[r2SCAN meta-GGA] tungsten (W) in Im-3m, no. 229, under a constant hydrostatic tension of 2 GPa, in shear on (112) along [-1-11], other stresses relaxed, stress and strain counted from the hydrostatic state: strain normal to the shear plane at 19.2% shear strain = 1.8 %, strain normal to the shear plane at 21% shear strain = 2.0 %
[r2SCAN+rVV10] PSG with a cation fraction P/(P + Si) of 1/9 (model Si32P4O74), reaction Si-O + NH3 → Si-NH2 + H-O of one molecule with one Si-O bond, at one 1.65 Å bond picked for a low transition state, with the attacked Si bonded to 4 O, and the leaving O to 1 P and 1 Si at an angle of 153° to the bond, with the molecule beside it, before it reacts (remark: the glass is a bond-switching model): Bader charge on the attacked Si atom = 3.26 e, Bader effective charge of the departing O atom = -1.60 e, net Bader charge on the reacting molecule's N = -1.34 e, partial charge (Bader) on the transferred H = 0.49 e
[a collision-limit estimate on CCSD(T)//PBE0-D3(BJ)] the gas-phase reaction Be(OtBu)2 → Be(OtBu) + OtBu (remark: not checked against measurements): upper-bound log10 k(p→∞) at 200 °C, with k in s⁻¹ = -39.3, upper-bound log10 k(p→∞) at 300 °C, with k in s⁻¹ = -29.1, upper-bound log10 k(p→∞) at 400 °C, with k in s⁻¹ = -22.0
[HSE06 on r2SCAN geometries] amorphous InGaZnO4 of low density (5.24 g/cm³), Ga atom (neighbours O at 1.79, 1.82 and 1.82 Å; nearest metal Ga at 3.27 Å; 1.83 Å from the defect) at an O vacancy (charge +1; the missing O was bonded to 2 Ga and 1 Zn; nearest metals Ga at 1.7 Å, Ga at 1.8 Å, Zn at 3.3 Å, Ga at 3.9 Å and In at 3.9 Å) (remark: a learned potential made the glass; this form is never the stable one in HSE06): atomic s spin population ρ_s in the PAW sphere = 0.017 electrons, on-site p spin magnetisation within the PAW radius = 0.035 electrons, l = 2 spin population in the atom's PAW augmentation sphere = 0.012 electrons
[HSE06 on r2SCAN geometries] aluminum arsenide (AlAs) in F-43m, no. 216, in tension along [111], other stresses relaxed (remark: on a coarse k-mesh that may miss the band edges): E_g at the highest stress reached with r2SCAN = 0.77 eV
[ωB97X-D3(BJ)] gaseous CBrI2, name: bromodiiodomethyl radical: harmonic vibrational frequency of mode 1 of 6 (ascending order) = 114 cm⁻¹, harmonic vibrational frequency of mode 2 of 6 (ascending order) = 127 cm⁻¹, harmonic vibrational frequency of mode 3 of 6 (ascending order) = 134 cm⁻¹, harmonic vibrational frequency of mode 4 of 6 (ascending order) = 247 cm⁻¹, harmonic vibrational frequency of mode 5 of 6 (ascending order) = 792 cm⁻¹, harmonic vibrational frequency of mode 6 of 6 (ascending order) = 820 cm⁻¹
[transition-state theory on rev-vdW-DF2//r2SCAN+rVV10] Cu2O(100) with 5.6 bridging OH per nm² (a model of copper's native oxide), reaction O-H* + Ru(C6H6)(chd) → O-Ru(C6H6)(chd·H)* (Ru(C6H6)(chd) = (benzene)(1,3-cyclohexadiene)ruthenium), 1.43 nm² cell, gas at 10 Pa (remark: this method missed its lab check on sticking probabilities; a lower path may exist; the product can fall back, so it assumes a further step that takes 1 s; with estimated vibrations): base-10 logarithm of the per-site net rate in s⁻¹ at 150 °C, assuming no competing reactions = -14.4, base-10 logarithm of the per-site net rate in s⁻¹ at 250 °C, assuming no competing reactions = -14.2, base-10 logarithm of the per-site net rate in s⁻¹ at 350 °C, assuming no competing reactions = -14.1, base-10 logarithm of the per-site net rate in s⁻¹ at 450 °C, assuming no competing reactions = -13.9
[rev-vdW-DF2//r2SCAN+rVV10] pristine (100) surface of TiN, reaction Mo(NtBu)2(NMe2)2 → Mo(NtBu)2(NMe2)* + NMe2* (Mo(NtBu)2(NMe2)2 = bis(tert-butylimido)bis(dimethylamido)molybdenum) at a full inhibitor layer of acetic acid (bound by AcOH → C2H3O2* + ½ H2; 5.6 per nm²), 1.78 nm² cell (remark: not checked against measurements; a higher saddle may lie on the way; a surface atom is drawn up, over an unknown barrier; from a constrained structure, not a true saddle; its electronic state is in doubt; the inhibitors move aside, over an unknown barrier): ΔE‡ (from the adsorbed state) = 3.79 eV
[r2SCAN-D4//ωB97X-D3(BJ)] gas-phase ion-pair formation e⁻ + SiF2(OMe) → SiF(OMe)⁺ + F⁻ + e⁻ (remark: not checked against measurements): thermochemical threshold E_th(0 K) = 10.68 eV
[r2SCAN+rVV10] Mo single atom on pristine 1H-phase MoTe2 monolayer, free-standing (remark: not checked against measurements; assumes that the spin changes freely): permeation barrier across the sheet, referenced to the lowest-energy site = 3.84 eV
[ωB97X-D3(BJ)] gaseous WO2(NH2)⁺, singlet, cation of: amidodioxotungsten: Hirshfeld charge q(W) = 1.25 e, Hirshfeld atomic charge of each O = -0.21 e, net Hirshfeld charge on the amido (NH2) group = 0.18 e
[ωB97M-V/SMD//B3LYP-D4 with no outer waters] the aqueous conversion of [ReO3(H3SiO4)(H2O)2] (distorted octahedral, singlet, ligand bound by 1 O, protonated at O ×3) to [ReO3(H3SiO4)] (tetrahedral, singlet, ligand bound by 1 O, protonated at O ×3), balanced by liquid water; ligand, in any protonation state: silicate (remark: not checked against measurements): standard Gibbs free energy change at 25 °C = -26.2 kJ mol⁻¹
[HSE06 hybrid DFT] silicon (Si), Hf on a lattice site, neutral, Hf relaxed off the site (remark: from a small supercell, whose images affect the defect strongly): Hf self-force constant along the softest principal axis = 4.9 eV/Å², middle eigenvalue of the on-site force-constant matrix of Hf = 17.5 eV/Å², on-site spring constant k_max of hafnium in the direction of greatest stiffness = 17.5 eV/Å²
[HSE06-D3(BJ)//r2SCAN+rVV10 with a ωB97M-V cluster correction] hydroxylated α-cristobalite SiO2(101) (4.9 OH/nm², single silanols), etch step (*O)3Ge(OH) + HCl(g) → (*O)3GeCl + H2O(g) (HCl replacing OH; Ge in place of the reacting Si atom), 1.63 nm² cell (remark: not checked against measurements): adsorption energy E_ads before reaction (negative = exothermic) = -0.34 eV, reaction energy from separated reactants to separated products = -0.15 eV, ΔE_rxn from isolated reactants to adsorbed products (before desorption) = -0.49 eV, energy required to desorb the volatile reaction product = 0.35 eV
[r2SCAN+rVV10] wurtzite-structure AlN containing 16.7 at.% calcium and 16.7 at.% titanium relative to total cations, (0001) film at +2% biaxial strain, one quasi-random Al32Ca8Ti8N48 cell (remark: this method missed its lab check): high-frequency relative permittivity ε_∞ perpendicular to c = 5.21, ε∞ (E ∥ c) = 5.41
[r2SCAN+rVV10 with spin–orbit coupling] Mo interstitial inside the layer of free-standing monolayer 2H-MoSe2 (remark: such values missed their lab check): (2+/+) CTL above the VBM = -0.26 eV, (2+/+) CTL below the CBM = 1.72 eV, defect level ε(+2/+1) with respect to the vacuum level = -5.74 eV